DFT results

Formula  Case  Method  Remark  Electronic reaction energy [eV]  Reaction free energy with each gas at 1 bar (200 °C) [eV]  Reaction free energy with each gas at 1 bar (300 °C) [eV]  Reaction free energy with each gas at 1 bar (400 °C) [eV]
reaction Ru(cymene)(chd)(g) + 5 HCHO(g) → Ru(s) + 8 C2H2(g) + 5 CO(g) + 8 H2(g)  chd: 1,3-cyclohexadiene, cymene: p-cymene  rev-vdW-DF2  this method missed its lab check, putting depositions too far uphill  22.23  9.36  7.15  4.91
reaction MoO2Cl2(g) + 2/9 (CH3)3CNH2(g) → Mo(s) + 8/9 CO2(g) + 1/9 N2(g) + 2 HCl(g) + 2/9 H2O(g)  -  optB88-vdW//rev-vdW-DF2  this method missed its lab check, putting depositions too far uphill  2.10  0.70  0.45  0.20